First-principles data

Task: estimate the r2SCAN+rVV10 result for monoclinic RbNaSrCl$_4$ (space group P2$_1$/m, #11).
Answer: ΔH$_f$ -2.4 eV/atom